Computed values

1. Pt7Pb (Fm-3m), +1% biaxial strain in the (110) plane: GFN1-xTB (tight binding) strain energy 0.881 meV per atom, average in-plane stress (σ$_{xx}$ + σ$_{yy}$)/2 (tensile > 0) 1.038 GPa
2. UCo2Ge2 (I4/mmm), +1.6% biaxial strain in the (001) plane: r2SCAN (remark: doubtful) strain energy 3.944 meV per atom, average in-plane stress (σ$_{xx}$ + σ$_{yy}$)/2 (tensile > 0) 2.275 GPa
3. FeLuSr$_{2}$O$_{6}$ (Fm$\bar{3}$m), +2% biaxial strain in (001), no Poisson relaxation: HSE06 (remark: not the ground state) total magnetic moment per atom 0.30 μB per atom
4. MgTe (Fm$\bar{3}$m), [001] axis strained uniaxially by +0.5%: PBEsol median of the energy distribution of optical transitions 4.192 eV, strain energy 0.173 meV per atom, uniaxial stress σ (positive in tension) 0.439 GPa